Calculated properties

[DFT (LDA)] Au3Ag7 in C2/m, (100) surface, 14.4 Å film (remark: doubtful: it includes the strain energy of another functional's geometry): specific surface energy = 1.66 J/m2
[DFT-r2SCAN] YMnGe in P4/nmm, (101) surface, 10.3 Å film (remark: doubtful): specific surface energy = 1.54 J/m2
[HSE12] PdSe2 in Pa-3, (010) surface, 9.0 Å film (remark: doubtful: it includes the strain energy of another functional's geometry): specific surface energy = -0.09 J/m2
[SCAN+rVV10] (100) BiGaO3 surface in Pnma, #62, film thickness 8.4 Å (remark: doubtful: it includes the strain energy of another functional's geometry): specific surface energy = 1.08 J/m2
[SevenNet-0 (machine-learned potential)] (10-10) MgYTl surface in P-62m, #189, film thickness 12.9 Å: specific surface energy = 0.81 J/m2
[r2SCAN+rVV10] (100) Cr2MnZnF8 surface in C2/m, #12, film thickness 10.2 Å (remark: not the ground state; doubtful: it includes the strain energy of another functional's geometry): specific surface energy = 0.81 J/m2
[r2SCAN+SOC] In2GeSTe2 in I4mm, (110) surface, 5.9 Å film (remark: doubtful: it includes the strain energy of another functional's geometry): specific surface energy = 0.12 J/m2
[vdW-DF-cx] (110) Au surface in C2/m, #12, film thickness 9.9 Å (remark: doubtful: it includes the strain energy of another functional's geometry): specific surface energy = 1.14 J/m2 [lab value: Au (Fm-3m): mean surface energy 1.35 J/m² (solid-vapor interface)]
[DFT-HSE06] K2NaZnF6 in Fm-3m, (110) surface, 8.8 Å film (remark: doubtful: it includes the strain energy of another functional's geometry): specific surface energy = 0.37 J/m2
[DFT-PBEsol] (010) Mn2Pt6Ni surface in Fmmm, #69, film thickness 11.3 Å (remark: not the ground state): specific surface energy = 1.92 J/m2
[DFT-PBEsol] (100) Y5Bi4Te surface in I4/m, #87, film thickness 9.8 Å: specific surface energy = 0.77 J/m2
[DFT-r2SCAN] (010) Bi3InSe6 surface in P21/m, #11, film thickness 6.2 Å (remark: doubtful: it includes the strain energy of another functional's geometry): specific surface energy = 0.27 J/m2
[MACE-MPA-0 (machine-learned potential)] (311) gamma′-Pt3Al surface, film thickness 3.5 Å (remark: doubtful: the cells may differ in a second way, such as a distortion that only some of them made, so their differences needn't come from the stated change): specific surface energy = 1.85 J/m2
[MACE-MPA-0 (machine-learned potential)] (100) Ti2TaW2Mo4 surface in C2/m, #12, film thickness 12.7 Å: specific surface energy = 3.03 J/m2
[r2SCAN+rVV10] (100) ScTaO4 surface in Pmn21, #31, film thickness 5.9 Å (remark: doubtful: it includes the strain energy of another functional's geometry): specific surface energy = 0.66 J/m2
[DFT-r2SCAN] (100) ordered WGe0.5Si1.5 surface in P21/m, #11, film thickness 9.1 Å: specific surface energy = 2.37 J/m2
[PET-MAD-S 1.6 (machine-learned potential)] (001) TiTa2Nb6 surface in C2/m, #12, film thickness 5.0 Å: specific surface energy = 2.80 J/m2
[MACE-MPA-0 (machine-learned potential)] Sc4ZrAg5 in P4/mmm, (101) surface, 9.9 Å film: specific surface energy = 1.30 J/m2
[MACE-MPA-0 (machine-learned potential)] (100) NiCu5 surface in C2/m, #12, film thickness 11.3 Å: specific surface energy = 1.58 J/m2
[r2SCAN+D3(BJ)] Li2Ta3N5 in C2/m, (001) surface, 9.6 Å film (remark: doubtful: the cell's symmetry or starting geometry may have kept it from a lower structure): specific surface energy = 2.48 J/m2
[DFT-PBEsol] (110) post-perovskite CaIrO3 surface, film thickness 9.0 Å: specific surface energy = 1.60 J/m2
[DFT-HSE06] Mg2IrZn2 in C2/c, (001) surface, 9.9 Å film (remark: doubtful: it includes the strain energy of another functional's geometry): specific surface energy = 1.21 J/m2
[DFT-r2SCAN] (0001) MnPt3Sb8 surface in R-3, #148, film thickness 11.1 Å (remark: not the ground state; doubtful: it includes the strain energy of another functional's geometry): specific surface energy = 1.04 J/m2
[DFT-PBEsol] (010) Ca2MnO4 surface in Pbam, #55, film thickness 13.9 Å: specific surface energy = 1.62 J/m2
[HSEsol] (110) LaYAgZn surface in F-43m, #216, film thickness 15.5 Å (remark: doubtful: it includes the strain energy of another functional's geometry): specific surface energy = 1.00 J/m2
[DFT-PBEsol] (100) LaRhAsO surface in P4/nmm, #129, film thickness 8.2 Å: specific surface energy = 1.08 J/m2
[DFT (LDA)] (10-10) Rb2NaRhCl6 surface in P-3m1, #164, film thickness 18.0 Å (remark: doubtful: it includes the strain energy of another functional's geometry): specific surface energy = 0.15 J/m2
[DFT-r2SCAN] Mg2CdHgSe4 in Cm, (010) surface, 8.6 Å film: specific surface energy = 0.39 J/m2
[SevenNet-l3i5 (machine-learned potential)] (110) LaAgZn2 surface in Fm-3m, #225, film thickness 12.1 Å: specific surface energy = 0.50 J/m2
[BEEF-vdW] (010) ordered ZnS0.25Se0.75 surface in Cm, #8, film thickness 7.9 Å (remark: doubtful: it includes the strain energy of another functional's geometry): specific surface energy = 0.37 J/m2
[PET-OMAD-S (machine-learned potential)] (0001) La2Y3 surface in R-3m, #166, film thickness 14.5 Å: specific surface energy = 0.80 J/m2
[PET-OMat-S (machine-learned potential)] (001) Au6Cu5In surface in P2/m, #10, film thickness 19.9 Å: specific surface energy = 1.04 J/m2